{"compound": "Cu2MnSiS3Se", "space_group": "Cm, No. 8", "system": "external pressure of 7.5 GPa", "method": "hybrid DFT (HSE06)", "lattice constant a [Å]": 7.543, "lattice constant b [Å]": 7.531, "lattice constant c [Å]": 6.274, "density [g/cm³]": 4.461, "mean distance to the nearest neighbour [Å]": 2.188, "shortest distance from Se to its first shell of neighbours [Å]": 2.231}
{"compound": "ordered Sn0.5Si3Ge2.5C", "space_group": "R3m, No. 160", "system": "external pressure of 4.5 GPa", "method": "DFT (r2SCAN)", "lattice constant a [Å]": 3.706, "lattice constant c [Å]": 63.95, "density [g/cm³]": 4.418, "mean distance to the nearest neighbour [Å]": 2.174, "shortest distance from Si to its first shell of neighbours [Å]": 1.871, "longest distance from Si to its first shell of neighbours [Å]": 2.352}
{"compound": "zircon-type LuPO4", "space_group": "I41/amd, No. 141", "method": "hybrid DFT (HSE06)", "density [g/cm³]": 6.457, "mean distance to the nearest neighbour [Å]": 1.658, "lattice constant a [Å]": 6.826, "lattice constant c [Å]": 5.961, "mean distance from the P site to its 4 nearest neighbours [Å]": 1.534, "lab value": "density 6.53 g/cm³, a = 6.785, c = 5.947 Å (xenotime, single crystal, single-crystal X-ray diffraction)"}
{"compound": "SrGe2I6", "space_group": "C2/m", "system": "-2% biaxial strain in the (001) plane", "method": "DFT-LDA", "electron effective mass [electron masses]": 0.40}
{"compound": "Sb3S4", "space_group": "C2/m, No. 12", "method": "r2SCAN+rVV10", "density of states within about 0.2 eV of the Fermi level [states/eV per atom]": 0.153}
{"compound": "FePbGe", "space_group": "P4/mbm, No. 127", "method": "DFT (r2SCAN)", "magnetic moment [μB per atom]": 0.85}
{"compound": "Pt5Ge", "space_group": "Cmmm, No. 65", "method": "DFT (PBEsol)", "volume [Å³ per atom]": 14.9}
{"compound": "UCd2O5", "space_group": "C2/c, No. 15", "system": "(001) in-plane biaxial strain of +3%", "method": "r2SCAN+D3(BJ)", "mean electronic relative permittivity": 4.578, "long-wavelength refractive index (mean over directions)": 2.140}
{"compound": "NdSH", "space_group": "P4/nmm, No. 129", "method": "DFT (PBEsol)", "computed band gap [eV]": 0.00}
{"compound": "Ti4RuAlC2", "space_group": "P-6m2", "system": "on the lattice of Zr4RuAlC2", "method": "SCAN", "density of states within about 0.2 eV of the Fermi level [states/eV per atom]": 0.702}
{"compound": "CoNi2Cu3Al6", "space_group": "Pm, No. 6", "system": "(001) in-plane biaxial strain of +1.5%", "method": "DFT (r2SCAN)", "remark": "doubtful", "energy relative to the unstrained cell [meV/atom]": 3.999, "mean in-plane stress, positive in tension [GPa]": 3.499}
{"compound": "MoCo5Si4", "space_group": "P4/mmm", "system": "on the lattice of MoRu5Si4", "method": "PBEsol+SOC", "magnetic moment [μB per atom]": 0.37}
{"compound": "C24H15F6O8AsS8", "space_group": "P-1", "method": "revM06", "remark": "doubtful", "computed band gap [eV]": 1.22}
{"compound": "Ga2BN3", "space_group": "Imm2, No. 44", "system": "external pressure of 7.5 GPa", "method": "hybrid DFT (HSE06)", "electron effective mass [electron masses]": 0.38}
{"compound": "Bi2Si3O9", "space_group": "P63/m, No. 176", "method": "SevenNet-0+D3(BJ) (machine-learned potential)", "formation energy [eV per atom]": -2.36}
{"compound": "NiAs-type BaO", "space_group": "P63/mmc", "system": "-3% biaxial strain in the (10-10) plane, other dimensions held", "method": "r2SCAN+D4", "remark": "doubtful", "electron effective mass [electron masses]": 0.54, "lab value": "unstrained BaO (phase not stated): electron mass 0.59 m_e (600 K, Hall mobility)"}